Calculated properties

HSE06-D3(BJ)//r2SCAN+rVV10 with a ωB97M-V cluster correction predicts that the etch step (*Si)3CH + I(g) → (*Si)3C• + HI(g) (I• taking H) on fully H-passivated 4H-SiC(000-1) surface, with one H bonded to every outermost C atom (0.98 nm² cell) (remark: not checked against measurements; on the hexagonally stacked one of this polytype's two terraces; without the halogen atom's spin-orbit coupling) has a ΔE_rxn (separated reactants → separated products) of 1.24 eV.
HSE06-D3(BJ)//r2SCAN+rVV10 predicts that the etch step ClF(g) → Cl (on the site's own Si) + F (on a further Si and a further Si), with the surface's Si-Si parted (the first reaction of ClF near the Si-Si dimer bond of (*Si)2(*SiF)SiF) on fluorine-passivated Si(100)-2×1 surface with one fluorine atom on each dimer atom (1.18 nm² cell) (remark: not checked against measurements) has a product energy minus the sum of the isolated reactant energies of -3.61 eV.
rev-vdW-DF2 gives the reaction Si3H8* → SiH3SiHSiH3* + H* on Si-terminated TaSi2(10-12) precovered with 3.9 N(CH3)2 per nm² (1.53 nm² cell) (remark: not checked against measurements; an adsorbed state may be short-lived; it may split as it lands; the surface itself rearranges; the layer rearranges into a higher form than its reference, and a lower one may exist) a ΔE_rxn (species adsorbed separately) of -0.63 eV.
r2SCAN on r2SCAN+rVV10 geometries predicts that the reaction B-N + CH3OH → B-OCH3 + H-N of one molecule with one B-N bond in amorphous SiBCN with 8% H (modelled as Si28B24N54C8H10) (lowest found in a search over such bonds) (remark: the same calculation in r2SCAN+rVV10 missed its lab check on reaction energies; the glass is a bond-switching model; this glass's gap and easiest reactions may be those of defects; the attacked bond doesn't fully break) has a net reaction energy E_rxn (reference: molecule in vacuum and empty glass matrix, negative values favorable) of -2.12 eV.
r2SCAN+rVV10//rev-vdW-DF2 predicts that the reaction Ti(N(CH3)2)2Cl2* → Ti(N(CH3)2)2Cl* + Cl* on Si-terminated C49-TiSi2(021) (axes a < c < b) (remark: this method puts whole depositions too far uphill) has a ΔE_rxn (species adsorbed separately) of -0.47 eV.
r2SCAN+rVV10//rev-vdW-DF2 predicts that I atom transfer from adsorbed MoOI3 to the Si-terminated Mo5Si3(110) surface, leaving MoOI2* (remark: this method puts whole depositions too far uphill) has a ΔE_rxn (species adsorbed separately) of -1.11 eV.
rev-vdW-DF2 on r2SCAN+rVV10 geometries predicts that the reaction Sr-O + HF → Sr-F + H-O of one molecule with one Sr-O bond in glassy SrTiO3 (at one 2.54 Å bond picked for a low product, with the attacked Sr bonded to 7 O, and the leaving O to 1 Ti and 3 Sr at angles of 100°, 104° and 146° to the bond) (remark: the same calculation in r2SCAN+rVV10 missed its lab check on reaction energies; a learned potential made the glass; other bonds change too; the search is unsure in glasses with a metal; the molecule falls apart with no barrier; the attacked bond doesn't fully break) has a net reaction energy E_rxn (reference: molecule in vacuum and empty glass matrix, negative values favorable) of -1.89 eV.
rev-vdW-DF2 gives the reaction O2* → 2 O* on Ru(0001) precovered with 5.9 CH3 per nm² (1.02 nm² cell) (remark: not checked against measurements; an adsorbed state may be short-lived) a ΔE_rxn (species adsorbed separately) of -3.28 eV.
r2SCAN+rVV10//rev-vdW-DF2 predicts that the surface reaction Al(CH3)I* → AlI* + CH3* on η2 CuAl(001) (Al/Cu termination, b < c < a setting) (remark: this method puts whole depositions too far uphill) has a ΔE_rxn (species adsorbed separately) of 0.03 eV.
rev-vdW-DF2 gives SiCH3(ads) + H(ads) → CH4(ads) + Si(ads) on Si-terminated HfSi(210) (axes b < c < a) (remark: not checked against measurements) a ΔE_rxn (species adsorbed separately) of -0.37 eV.
r2SCAN+rVV10 predicts that the etch step (*O)SiF3 + HCl(g) → *OH + SiClF3(g) (HCl breaking the last Si-O back bond; once the site has reacted with 2 HF) on α-cristobalite SiO2(101) with 4.9 NH2 per nm² (1.63 nm² cell) (remark: not checked against measurements; the surface is metastable, as it has a lower form) has a ΔE (separated reactants → separated products) of 0.71 eV, an energy of the separated products relative to the separated reactants for the best site found of 0.49 eV and a final-state energy relative to the separated reactants (products still adsorbed) of 0.23 eV.
r2SCAN+rVV10//rev-vdW-DF2 predicts that CCHCHCHCCHCHC* → CHCHCHC* + CCHCHC* on Rh(111) precovered with 6.0 O atoms/nm² (1.01 nm² cell) (remark: not checked against measurements; the layer rearranges into a higher form than its reference, and a lower one may exist; the slab's lower magnetic state isn't used) has a ΔE_rxn (species adsorbed separately) of 0.36 eV.
RPBE//r2SCAN+rVV10 predicts that the ligand transfer O* + PCl3 → O-PCl2* + Cl*, which hands Cl to a top Y atom (originally bonded to 5 O) on bare bixbyite Y2O3(111) (1.94 nm² cell) (remark: not checked against measurements; the ligand ends on another atom) has a reaction energy with the separated reactants as the zero of energy of -2.29 eV and a product energy relative to the isolated reactants, at the most favourable site found of -2.83 eV.
optB88-vdW//rev-vdW-DF2 predicts that the elementary step *AlH2(N(CH3)2) → *AlH2 + *N(CH3)2 on the Al termination of Ni2Al3(10-11) (remark: this method puts whole depositions too far uphill) has a ΔE_rxn (species adsorbed separately) of 0.14 eV.
optB88-vdW//rev-vdW-DF2 gives the reaction CCCH2CH2CH(O)CO* → CCCH2CH2CHO* + CO* on Ir(100) (remark: not checked against measurements) a ΔE_rxn (species adsorbed separately) of -1.02 eV.
rev-vdW-DF2 on r2SCAN+rVV10 geometries gives the reaction Si-O + HF → Si-F + H-O of one molecule with one Si-O bond in glassy Y2Si2O7 (at one 1.61 Å bond picked for a low transition state, with the attacked Si bonded to 4 O, and the leaving O to 1 Si and 2 Y at angles of 88° and 141° to the bond) (remark: the same calculation in r2SCAN+rVV10 missed its lab check on reaction energies; a learned potential made the glass; other bonds change too; the search is unsure in glasses with a metal; the molecule splits at another bond first; the attacked bond doesn't fully break) a net reaction energy E_rxn (reference: molecule in vacuum and empty glass matrix, negative values favorable) of -0.34 eV.
rev-vdW-DF2 predicts that CH3CH* → CH3* + CH* on D0₂₃ ZrAl3(110) (Al-terminated) (remark: not checked against measurements) has a ΔE_rxn (species adsorbed separately) of 0.22 eV.
rev-vdW-DF2 predicts that the dissociation of adsorbed Al(N(CH3)2)3Cl into adsorbed Al(N(CH3)2)3 and Cl on Al-terminated NiAl(100) (remark: this method puts whole depositions too far uphill) has a ΔE_rxn (species adsorbed separately) of -0.20 eV.
rev-vdW-DF2 on r2SCAN+rVV10 geometries predicts that the reaction Hf-O + H2S → Hf-SH + H-O of one molecule with one Hf-O bond in glassy HfSiO4 (at one 2.02 Å bond picked as typical, with the attacked Hf bonded to 6 O, and the leaving O to 3 Hf at angles of 113° and 147° to the bond) (remark: the same calculation in r2SCAN+rVV10 missed its lab check on reaction energies; a learned potential made the glass; other bonds change too; the search is unsure in glasses with a metal; the attacked bond doesn't fully break; includes a lasting rearrangement of the glass) has a net reaction energy E_rxn (reference: molecule in vacuum and empty glass matrix, negative values favorable) of 0.82 eV.
RPBE//rev-vdW-DF2 predicts that SiH2I2* → SiHI2* + H* on Ru/Si-terminated CsCl-type RuSi(110) with 5.1 I/nm² preadsorbed (0.97 nm² cell) (remark: not checked against measurements; the layer rearranges into a higher form than its reference, and a lower one may exist) has a ΔE_rxn (species adsorbed separately) of 0.28 eV.
r2SCAN+rVV10 gives the reaction La-O + HCl → La-Cl + H-O of one molecule with one La-O bond in glassy La2Si2O7 (at one 2.46 Å bond picked as typical, with the attacked La bonded to 6 O, and the leaving O to 1 Si and 2 La at angles of 120° and 132° to the bond) (remark: this method missed its lab check on reaction energies; a learned potential made the glass; other bonds change too; the search is unsure in glasses with a metal; the molecule falls apart with no barrier) a net reaction energy E_rxn (reference: molecule in vacuum and empty glass matrix, negative values favorable) of -0.15 eV.
r2SCAN+rVV10//rev-vdW-DF2 predicts that H loss from cyclo[CCHCHCHCHCH]* to the surface, giving cyclo[CCCHCHCHCH]* + H*, on Pt(111) (remark: not checked against measurements) has a ΔE_rxn (species adsorbed separately) of 0.18 eV.
optB88-vdW//rev-vdW-DF2 predicts that CoCl2* + SiI3* -> CoCl* + SiClI3* on Co/Si-terminated CoSi2 (110) (remark: this method puts whole depositions too far uphill) has a ΔE_rxn (species adsorbed separately) of 0.36 eV.
RPBE//r2SCAN+rVV10 gives the reaction SiCl3* → SiCl2* + Cl* (decomposition of an adsorbed fragment; the group's Cl moves to a surface Ge atom that is two bonds from its site, and its Si atom bonds to a surface Ge atom that is two bonds from its site) at the two atoms of one dimer (Ge-SiCl3 and Ge-Cl) on otherwise clean Ge(001)-2×1 (2.56 nm² cell) (remark: not checked against measurements; a state with two lone dangling bonds may have a lower, spin-polarized form) a reaction energy ΔE of 0.64 eV.